Computed values

Formula & Case & Theory & Remark & Equilibrium trap charge state with the Fermi level at E$_{v}$ of InAs [e] & Thermodynamically stable charge state at E$_{F}$ = E$_{CBM}$ in InAs [e] \\
\hline
an As vacancy near the interface of Al2O3 on In-terminated InAs(001) & 2.0 Å into the InAs from interface 1, the upper cation-terminated (001) face of InAs against Al2O3 & TASK & one site in one model; shallow levels aren't counted; a nearby site is lower; a lower state of another sort isn't counted; includes a wider rearrangement of the stack; the defect moves or rebonds away from this site & 3 & 1 \\
single As vacancy near where HfO$_{2}$ meets the In-terminated (001) face of InAs & 8.1 Å into the InAs from interface 1, the upper cation-terminated (001) face of InAs against HfO2, at a site bonded to 4 In & HISS & one site in one model; shallow levels aren't counted & 3 & 1 \\